- Pd₃Co (P4/nmm): DFT-LDA D(E) averaged from about 0.2 eV below to about 0.2 eV above E_F 1.430 states/eV per atom, spin polarization P close to the Fermi level -20.38 %, magnetocrystalline anisotropy energy E_MCA (positive favors an easy axis) -0.003 meV/atom, uniaxial magnetocrystalline anisotropy constant K_u (positive for easy axis) -0.035 MJ/m³, orbital moment m_orb of the most strongly magnetic element 0.083 μ_B [observed: Co0.25Pd0.75 (alloy, Fm-3m): magnetic anisotropy constant 0.07 MJ/m³ (perpendicular film anisotropy Ku = MsHk/2, 50 nm sputtered film on MgO seed, nominal composition, approximate)]
- Ir5Co (Amm2), spins up-up-down-down: r2SCAN meta-GGA magnetization M 0.0 μB per atom
- NiO (I4/mmm), spins parallel: PBEsol+U+SOC largest atomic spin magnetic moment 1.808 μ_B, magnitude of the largest atomic orbital magnetic moment 0.191 μ_B [observed: NiO (Fm-3m): ordered moment 2 μB (for Ni, bulk)]
- Mn2SiSe4 (I-42m): HSE06 hybrid DFT calculated direct band gap 3.225 eV, largest atomic spin magnetic moment 4.369 μ_B
- CaSrSTe (R3m): HSE06 hybrid DFT E_f -2.1 eV atom⁻¹
- C12H4I4O2S4 (P-1), at 3 GPa: rVV10 lowest zone-center optical phonon frequency (negative if imaginary) 47.85 cm-1
- HfZrNi4Si4 (Cmmm): HSE03 D(E) averaged from about 0.2 eV below to about 0.2 eV above E_F 0.383 states/eV per atom
- GaMnCuS₃ (P1), spins up-up-down-down: r2SCAN meta-GGA magnetization M 0.0 μB per atom
- Mg₂Pb₂SSe₃ (P3m1): r2SCAN meta-GGA E_f -0.9 eV atom⁻¹
- CuCo₃CaB (P6/mmm): DFT-LDA D(E) averaged from about 0.4 eV below to about 0.4 eV above E_F 1.150 states/eV per atom, spin polarization P close to the Fermi level -53.83 %, largest atomic spin magnetic moment 0.764 μ_B
- Cu₂Ba₂Te₂Se (C2/m): HSE06 hybrid DFT ⟨d_NN⟩ (Cu site, 4-fold coordination) 2.803 Å
- YZn2Al (P63/mmc): r2SCAN meta-GGA mean atomic volume 19 A^3/atom